First-principles data

At the DFT-PBEsol level, the (0001) surface of CmCl3 (space group P63/m) (8.2 Å film) shows a maximum site-projected spin moment of 6.680 μ_B.

According to DFT-r2SCAN, Ge substituting for C (site 2 of 6) in Ta3TiV2C6 (space group P3m1) (1 in 24) (remark: doubtful: the cells may differ in a second way, such as a distortion that only some of them made, so their differences needn't come from the stated change) has a substitution energy E$_{sub}$ of 4.27 eV.

At the DFT (LDA) level, KNaLiRhH$_{6}$ (space group F-43m) shows a V/N of 10.1 A^3/atom.

At the r2SCAN+D3(BJ)-ATM level, Na$_{9}$Ta$_{2}$VTe$_{12}$ (space group P3m1) shows a formation energy of -0.75 eV/atom.

According to HSE06+D3, SbSe$_{2}$ (space group C2/m) has a mean interlayer d-spacing of 5.299 Å.

At the DFT-HSE06 level, a (111)-oriented surface of La$_{2}$NiGa$_{6}$ (space group Fm-3m) (5.1 Å film) shows a calculated band gap of 0.00 eV.

At the PBEsol+D3 level, a (110)-oriented surface of SrCaMgAsSb (space group Cmc2$_{1}$) (8.7 Å film) shows a conduction band minimum below the vacuum level of 2.35 eV.

At the DFT-r2SCAN level, neutral V$_\text{Br}$ (site 2 of 2) in Cs$_{4}$AuBr$_{3}$ (space group Cmmm) (32-atom cell, from the pure elements) shows a defect formation energy of 4.36 eV.

According to DFT-r2SCAN, a (110)-oriented surface of FeRhPdZn (space group F-43m) (6.3 Å film) has a magnetic moment of 1.05 Bohr magnetons per atom.

According to DFT-r2SCAN, Ba$_\text{Ca}$ in Ca$_{4}$Bi$_{6}$O$_{13}$ (space group Pm) (1 in 8) has a substitution energy E$_{sub}$ of 0.91 eV.

At the r2SCAN+D3(BJ) level, a (010)-oriented surface of Al$_{2}$B$_{3}$As$_{3}$Sb$_{2}$ (space group Imm2) (5.6 Å film) (remark: doubtful: the cells may differ in a second way, such as a distortion that only some of them made, so their differences needn't come from the stated change) shows a mean density of states in a window of roughly ±0.2 eV centred on E$_{F}$ of 0.301 states/eV per atom.

At the HSE06+D3(BJ) level, neutral V$_\text{S}$ (next to 6 Sr) in Sr$_{3}$Bi$_{2}$S$_{4}$Te$_{2}$ (space group R-3m) (33-atom cell) shows a calculated maximum gap around the Fermi energy of 1.116 eV and a calculated energy separation between the highest filled and lowest empty states of 0.170 eV.